DFT results

| Crystal | Space group | Theory | Largest phonon frequency in the Brillouin zone [cm-1] | Average phonon wavenumber [cm-1] | ΘD from the first moment of the phonon DOS [K] | Widest gap in the phonon density of states [cm-1] | E_ZPE [meV/atom] | Gravimetric heat capacity at constant volume (298 K) [kJ/(kg K)] |
|---|---|---|---|---|---|---|---|---|
| PbThI₆ | P3̄1c | r²SCAN+rVV10 | 163 | 70 | 133 | 8 | 12.9 | 0.164 |